Simulation summary

Formula & Case & Theory & Remark & F passivation (binding) energy vs. interstitial F at 6.6 Å depth in In$_{0.5}$Ga$_{0.5}$As, E$_F$ − E$_{VBM}$ = 0 in In$_{0.5}$Ga$_{0.5}$As, positive if bound [eV] & Binding energy (bound if positive) versus interstitial F at a depth of 6.6 Å in In$_{0.5}$Ga$_{0.5}$As, Fermi energy at mid-gap of In$_{0.5}$Ga$_{0.5}$As [eV] & Binding energy (bound if positive) versus interstitial F at a depth of 6.6 Å in In$_{0.5}$Ga$_{0.5}$As, Fermi energy at the CBM of In$_{0.5}$Ga$_{0.5}$As [eV] \\
\hline
an As vacancy with added F near the interface of Al2O3 on cation-terminated In0.5Ga0.5As(001) & 4.9 Å into the In0.5Ga0.5As from interface 1, the upper cation-terminated (001) face of In0.5Ga0.5As against Al2O3 & HSE06 & one site in one model; includes a wider rearrangement of the stack; not checked against measurements & 2.38 & 2.02 & 1.69 \\